ordered MgSe0.5S0.5 (space group #115) was studied in Kwant, on bands from HSE06 with spin-orbit coupling (remark: or less), where its J_peak (forward tunnelling) equals -6 log₁₀ of A/cm². Within Kwant, on bands from HSE06 with spin-orbit coupling, RbCuBr2 (space group C2/c) (donors: 10, acceptors: 10, bias: 0.3) (remark: or less) is found to have a J_peak (forward tunnelling) of -6 log₁₀ of A/cm².